1. NpMgEu2O6 in P-1: r2SCAN meta-GGA ΔH_f -3.2 eV atom⁻¹
2. costibite CoSbS in Pmn21: r2SCAN meta-GGA 450 nm reflectance 45 %, 550 nm reflectance 47 %, 633 nm reflectance 50 %, 650 nm reflectance 50 %